| Formula | Space group | System | Functional | Remark | Surface energy [J/m^2] |
|---|---|---|---|---|---|
| SnGaAu3(010) | P21/m | 8.4 Å slab | HSE12s+SOC | doubtful: it includes the strain energy of another functional's geometry | 0.74 |
| LaAsS(010) | Pnma | 3.9 Å slab | PBEsol | - | 0.75 |